According to PBEsol, NbZrInC (P-3m1) (remark: without LO-TO splitting) has a highest optical phonon frequency at Γ of 620 cm⁻¹.
At the OFR2 level, CoPt2Ni5 (I4/mmm) (-1.5% uniaxial strain along [001]) shows an electronic DOS in a window of about ±0.2 eV centered on the Fermi energy of 1.101 states/eV per atom, a spin polarization near the Fermi level of -63.63 % and a maximum site-projected spin moment of 1.955 μ_B.
According to r2SCAN+SOC, V3BC3 (Imm2) has an electronic DOS in a window of about ±0.2 eV centered on the Fermi energy of 0.659 states/eV per atom.
According to HSE06, ordered Sn0.2Ge0.8S (Immm, no. 71) (remark: doubtful: it includes the strain energy of another functional's geometry) has a formation energy from the elements of -0.14 eV/atom.
According to MACE-MPA-0 (machine-learned potential), InCr4NiSe8 (F-43m) has a lowest ω_opt(Γ) (< 0 if imaginary) of 76.91 cm⁻¹.
According to PBEsol, Sr3MgO4 (Pm-3m) has a calculated lowest direct bandgap of 2.107 eV.
According to rVV10, NbMoSe4 (Amm2, no. 38) has an average volume per atom of 22.1 Å^3/atom.
According to LAK, Ti2Ni7 (C2/m, no. 12) has an electronic DOS in a window of about ±0.2 eV centered on the Fermi energy of 0.921 states/eV per atom.
At the rev-vdW-DF2 level, ordered TiS0.5Te1.5 (Pm, no. 6) shows an electronic DOS in a window of about ±0.2 eV centered on the Fermi energy of 0.449 states/eV per atom.
According to vdW-DF-cx, CaPbZn2O2S2 (P3m1) (remark: doubtful) has a hole effective mass mh* harmonically averaged over directions of 0.524 mₑ.
According to PBEsol, Mn2CoNi3 (Cmmm) has a formation energy from the elements of 0.00 eV/atom.
At the r2SCAN level, Ga2Al5P7 (R3m, no. 160) shows an electron effective mass m* of 0.35 mₑ.
At the PET-OMat-S+D3(BJ) (machine-learned potential) level, InScCl6 (C2, no. 5) shows a formation energy from the elements of -1.91 eV/atom.
According to r2SCAN, CdTa2O6 (P4_2/mnm, no. 136) has an average volume per atom of 12.5 Å^3/atom.
At the N12 level, Au2CuAgIn4Te8 (Amm2) (+2% biaxial strain in the (001) plane) shows an average volume per atom of 32.7 Å^3/atom.
At the r2SCAN+D3(BJ) level, CuNCO (P2_1/m, no. 11) shows an average volume per atom of 12.8 Å^3/atom.
According to PBEsol, ZrNbSi2As2 (P4mm, no. 99) has an elastic tensor component C33 of 299.8 GPa, an elastic tensor component C44 of 87.60 GPa, a Voigt-Reuss-Hill Poisson ratio ν_VRH of 0.226, a speed of sound (longitudinal, polycrystalline) of 6.600 km s⁻¹, a transverse sound velocity vt of the polycrystalline aggregate of 3.929 km s⁻¹ and a Debye temperature ΘD from the average sound velocity of 506.5 K.
At the r2SCAN level, MgZnPbMnO6 (R3, no. 146) shows an average volume per atom of 10.9 Å^3/atom.
At the r2SCAN level, Mg2MoInO6 (R3, no. 146) shows an average volume per atom of 11.1 Å^3/atom.
According to r2SCAN, V3Pd7 (C2/m, no. 12) (ferromagnetic) has an average volume per atom of 14.6 Å^3/atom.
At the r2SCAN level, TaWO5 (C2/c) shows an a-axis lattice constant of 8.375 angstrom, a unit-cell parameter b of 6.366 angstrom, a c-axis length of 6.942 angstrom, a density ρ of 8.735 g/cm^3, a mean nearest-neighbor separation of 1.922 angstrom and a conventional-cell β of 114.0 °.
According to HSE06, LaFeSe3 (Pnma, no. 62) has a calculated electronic band gap of 0.00 eV.
According to BEEF-vdW, CrGeAl2 (I4/mmm, no. 139) has a magnetic moment per atom of 0.00 μB per atom.
According to PBEsol, Ta3VMn4Co8 (Pm-3m) (+0.5% biaxial strain in the (111) plane) has an a-axis lattice constant of 5.838 angstrom, a density ρ of 10.73 g/cm^3, a mean nearest-neighbor separation of 2.494 angstrom, a distance from cobalt to the closest atom in its first coordination shell of 2.463 angstrom, a longest Co–X distance (X = first-shell neighbor) of 2.982 angstrom and a strain perpendicular to the (111) plane of -0.368 %.
At the rSCAN level, AgGaO2 (Pna21) shows an onset of the high-absorption region (α ≥ 10/μm) of 3.276 eV, a 589 nm reflectivity of 13.07 %, a RI at 589 nm of 2.095, a k at 589 nm of 0.247, a RI at 193 nm of 1.931 and a k at 193 nm of 0.702.
At the r2SCAN level, La2MnO4 (I4/mmm, no. 139) shows an electronic DOS in a window of about ±0.4 eV centered on the Fermi energy of 0.236 states/eV per atom, a spin polarization near the Fermi level of -26.41 % and a maximum site-projected spin moment of 4.055 μ_B.
At the PBEsol level, CuGaTi2S6 (R3, no. 146) (remark: doubtful: the gap is so narrow that the bands may be inverted) shows a hole effective mass mh* harmonically averaged over directions of 0.634 mₑ.
At the PBEsol+DMFT level, Hf2Re3Fe (R-3m, no. 166) shows a largest long-lived d-shell local moment in the paramagnetic state of 1.287 μ_B, a largest instantaneous d-shell magnetic moment of 2.107 μ_B and a mass enhancement factor of 1.831.
At the r2SCAN level, Co3GaGe2 (P6/mmm, no. 191) shows a magnetic moment per atom of 0.17 μB per atom.
According to PET-OMat-S (machine-learned potential), BaCrSe3 (Pm-3m, no. 221) (cell parameters taken from BaMoSe3) has a speed of sound (longitudinal, polycrystalline) of 3.175 km s⁻¹, a transverse sound velocity vt of the polycrystalline aggregate of 1.237 km s⁻¹ and a Debye temperature ΘD from the average sound velocity of 141.0 K.
At the AK13 level, CH4N2O (P21212) (at 0.5 GPa) (remark: doubtful) shows an electron effective mass m* of 4.00 mₑ.
According to r2SCAN, RbAsBr4 (C2, no. 5) has an electron effective mass m* of 0.81 mₑ.